Calculated properties

- KLiSe (space group P-6m2, no. 187): HSE06+BSE refractive index at 589 nm with excitons 2.320
- MgHfSiO5 (space group C2/c): HSE06+BSE refractive index at 589 nm with excitons 1.860
- SrSiO3 (space group Pm-3m, no. 221): HSE06+BSE refractive index at 589 nm with excitons 2.001 [experimental value: SrSiO3 (monoclinic): refractive index 1.599 (at 589 nm, smaller of two listed indices)]
- AgHS (space group Aem2): G0W0+BSE refractive index at 589 nm with excitons 2.440
- MgZn3O4 (space group Pmmm, no. 47): HSE06+BSE refractive index at 589 nm with excitons 2.124
- PbSi5C6 (space group P31m, no. 157): G0W0+BSE refractive index at 589 nm with excitons 2.939
- YGaO3 (space group R3c, no. 161): HSE06+BSE refractive index at 589 nm with excitons 2.138
- BaGe2O5 (space group C2/c, no. 15): HSE06+BSE refractive index at 589 nm with excitons 1.978
- Ac2O3 (space group P-3m1, no. 164), under an applied pressure of 16 GPa: HSE06+BSE refractive index at 589 nm with excitons 2.245
- MgLuAlO4 (space group Imma, no. 74): HSE06+BSE refractive index at 589 nm with excitons 1.905
- AlB2N3 (space group Imm2, no. 44), biaxial ε_∥ = +2%, (010) plane: HSE06+BSE refractive index at 589 nm with excitons 2.216
- GeSiO4 (space group Cmmm, no. 65): HSE06+BSE refractive index at 589 nm with excitons 1.929